We ran r2SCAN+rVV10 on a shorted thin-film capacitor of wurtzite-structured Al₀.₆₇Sc₀.₃₃N(0001) with Ti-terminated TiN(111) as top and bottom electrodes (8 cation planes thick, ordered alloy with zigzag chains of the rarer cation, rock-salt TiN strained to fit the film, abrupt single-domain model, polarized from bottom to top, with one N vacancy in the layer of cation plane 7 from the bottom, one per 55 Å², neutral cell, planes counted from the interface that the polarization points away from) (remark: not checked against measurements; the electrode is strained by up to 5.6%) and found that its mean net Bader charge on the cations of cation layer 1 is 2.14 e, its mean net Bader charge on the cations of cation layer 2 is 2.23 e, its mean net Bader charge on the cations of cation layer 3 is 2.23 e, its mean net Bader charge on the cations of cation layer 4 is 2.23 e, its mean net Bader charge on the cations of cation layer 5 is 2.23 e and its mean net Bader charge on the cations of cation layer 6 is 2.21 e.
When a slab of Pca2_1 Hf₀.₅Zr₀.₅O₂(111) in contact on both sides with the (111) surface of short-circuited iridium electrodes (6 cation planes thick, ordered alloy, fcc Ir strained to fit the film, abrupt single-domain model, polarization counted from cubic fluorite, with 1/2 H added for each outermost cation at its top interface, polarized toward the top interface, planes counted from the interface that the polarization points away from) is calculated with r2SCAN+rVV10 (remark: not checked against measurements), the mean net Bader charge on the cations of cation layer 1 is 2.60 e, the mean net Bader charge on the cations of cation layer 2 is 2.67 e, the mean net Bader charge on the cations of cation layer 3 is 2.67 e, the mean net Bader charge on the cations of cation layer 4 is 2.68 e, the mean net Bader charge on the cations of cation layer 5 is 2.67 e and the mean net Bader charge on the cations of cation layer 6 is 2.57 e.
When an MFM capacitor at V = 0 (film: Pca21 ZrO₂ (111), both electrodes: Ru (0001)) (6 cation planes thick, hcp Ru strained to fit the film, abrupt single-domain model, polarization counted from cubic fluorite, with 1/2 F added for each outermost cation at its top interface, polarized toward the top interface, planes counted from the interface that the polarization points away from) is calculated with r2SCAN+rVV10 (remark: not checked against measurements; the film became distorted at an interface), the mean net Bader charge on the cations of cation layer 1 is 2.58 e, the mean net Bader charge on the cations of cation layer 2 is 2.68 e, the mean net Bader charge on the cations of cation layer 3 is 2.68 e, the mean net Bader charge on the cations of cation layer 4 is 2.68 e, the mean net Bader charge on the cations of cation layer 5 is 2.68 e and the mean net Bader charge on the cations of cation layer 6 is 2.61 e.